binary-encounter-Bethe (BEB) theory on G0W0 levels//ωB97X-D3(BJ) run on gaseous RuF(CO), name: carbonylfluororuthenium (remark: not checked against measurements) finished: total electron ionization cross section at 70 eV = 9.86 Å², total electron ionization cross section at 100 eV = 10.0 Å², total electron ionization cross section at 200 eV = 8.59 Å², total electron ionization cross section at 500 eV = 5.39 Å², total electron ionization cross section at 1000 eV = 3.36 Å²
LAK on r2SCAN geometries run on amorphous InGaZnO4, O atom (bonded to 1 In, 1 Ga and 1 Zn; 3.62 Å from the defect) at an O vacancy with one H 4.0 Å away (charge -1; as H on metal; the missing O was bonded to 1 In, 1 Ga and 1 Zn; the metals nearest to the vacant site are Ga at 1.4 Å, In at 1.7 Å, Zn at 2.2 Å, Zn at 3.3 Å and In at 3.5 Å) (remark: such values missed their lab check; a learned potential made the glass; metals trap two of the electrons, and in HSE06 such forms are almost never as stable as charge +1) finished: nuclear quadrupole coupling constant C_Q of ¹⁷O = 4.22 MHz
RPBE run on junction of two fcc Cu(111) electrodes with 15.1 O atoms per nm² between them, sequence from the lowest layer up, close-packed rows parallel, top and bottom leads aligned (remark: the same calculation in r2SCAN missed its lab check; an idealized interface; the parted faces rebuild; a small or negative work is unsure) finished: lowest work of separation over all cuts = -0.14 J m-2
RPBE//r2SCAN+rVV10 run on MgF₂(110), reaction Mg* + F* + C2H6(g) → Mg(C2H5)* + HF(g) at a top Mg atom (originally bonded to 5 F), 1.58 nm² supercell (remark: not checked against measurements) finished: reaction energy for uptake of the ligand = 3.88 eV
DFT (r2SCAN) run on WC (tungsten carbide) (P6̄m2, No. 187), free-standing (0001) nanofilm (thickness 1.28 nm), 9 atomic planes, W termination on each side, ordered H adsorption on the top surface at 6.8 atoms nm⁻², [112̄0] transport at 300 K, from projections onto atom-centered spheres finished: ballistic conductance fraction on the H adatoms = 0.5 %, proportion of the total ballistic conductance G_bal in atomic plane 1 from the top (a plane of tungsten) = 32.8 %, proportion of the total ballistic conductance G_bal in atomic plane 2 from the top (a plane of carbon) = 1.9 %, proportion of the total ballistic conductance G_bal in atomic plane 3 from the top (a plane of tungsten) = 13.5 %, proportion of the total ballistic conductance G_bal in atomic plane 4 from the top (a plane of carbon) = 0.5 %, proportion of the total ballistic conductance G_bal in atomic plane 5 from the top (a plane of tungsten) = 11.4 %
r2SCAN on HSE06 geometries run on α-alumina, F on the O site paired with N on the O site, charge +1, spin 1/2, about C1 symmetry, nucleus: N with 4 Al at 1.88 to 2.10 Å, part of the defect and with the most spin finished: ¹⁴N NQCC = 5.89 MHz, ∫(ρ↑ − ρ↓) dV over the atom's Voronoi cell = 0.800 electrons
transition-state theory on r2SCAN+rVV10 run on adsorbed In monomer on the clean (0001) surface of beta-Si₃N₄ (remark: this method missed its lab check on barriers; the adatom is metastable, as it's lower once it enters or rearranges the surface; the surface is metastable, as it has a lower form; the prefactor is assumed, and may be tenfold off) finished: surface-diffusion hop rate per path, lowest-barrier direction, 25 °C = 39000 s⁻¹, surface-diffusion hop rate per path, lowest-barrier direction, 100 °C = 2.2e+06 s⁻¹, surface-diffusion hop rate per path, lowest-barrier direction, 250 °C = 2.3e+08 s⁻¹, surface-diffusion hop rate per path, lowest-barrier direction, 400 °C = 3.3e+09 s⁻¹
DFT (r2SCAN) run on amorphous In-Ga-O with In:Ga = 1:5, O atom (bonded to 2 In and 1 Ga; to 2 In and 2 Ga without the defect; 2.42 Å from the defect) at an O vacancy holding two H (charge +2; as one H on metal and a hydroxyl; the missing O was bonded to 3 Ga; nearest metals Ga at 1.9 Å, Ga at 2.2 Å, Ga at 2.3 Å, In at 3.5 Å and Ga at 3.7 Å) (remark: not checked against measurements; a learned potential made the glass; without the cell's charged background, about 0.2 eV higher per unit of positive charge; with the core hole its sign may differ) finished: initial-state chemical shift of the O 1s binding energy from its mean in the defect-free film = -0.08 eV, O 1s BE shift (initial state only, same atom, defective minus pristine) = 0.01 eV
DD-PBE0 on HSE06 geometries run on ordered Hf₀.₅Zr₀.₅O₂ (Pc, No. 7), La on the Hf site paired with Ti on the Hf site, polar orthorhombic phase, Hf and Zr in alternate (001) planes, charge 0, spin 1/2, about C1 symmetry, nucleus: O with 1 Ti at 1.86 Å, 1 Zr at 2.24 Å and 1 La at 2.60 Å, 2.23 Å from the atom with the most spin (remark: a lower, rearranged state exists) finished: ¹⁷O Fermi contact term = -44.8 MHz, ¹⁷O anisotropic HFCC A_aniso (A∥ = A_iso + 2A_aniso) = -56.8 MHz, ¹⁷O NQCC = -5.20 MHz, ∫(ρ↑ − ρ↓) dV over the atom's Voronoi cell = 0.357 electrons
ωB97X-D3(BJ) run on gaseous Se(NHMe)(NEtMe)⁻, doublet, in loosely held pieces, anion of: (ethylmethylamido)(methylamido)selenium (remark: the ion is at best metastable) finished: E_ZPE = 4.367 eV
r2SCAN+rVV10 run on amorphous Si4O5N2, reaction Si-N + HCl → Si-Cl + H-N of one molecule with one Si-N bond, at one 1.75 Å bond picked for a low transition state, with the attacked Si bonded to 2 O and 2 N, and the leaving N to 3 Si at angles of 115° and 129° to the bond (remark: a learned potential made the glass; rough, as the saddle's unstable mode wasn't resolved; the attacked bond doesn't fully break) finished: zero-point energy correction to the transition-state energy relative to the free gas and the empty glass = 0.05 eV
HSE06 on r2SCAN geometries run on amorphous phase of In-Ga-Zn-O with 5:1:6 cation stoichiometry, O atom (bonded to 2 In and 2 Zn; 3.26 Å from the defect) at an O vacancy holding one H (charge -1; as H on metal; the missing O was bonded to 1 In and 2 Zn; nearest metals Zn at 1.9 Å, Zn at 2.0 Å, In at 2.4 Å, In at 2.7 Å and Zn at 2.8 Å) (remark: such values missed their lab check; a learned potential made the glass; metals trap two of the electrons, and in HSE06 such forms are almost never as stable as charge +1) finished: nuclear quadrupole coupling constant C_Q of ¹⁷O = 1.83 MHz